DFT results

According to DFT-PBEsol, rhombohedral In₂Al₃As₅ in R3m, no. 160 has a calculated minimum direct band gap of 0.666 eV.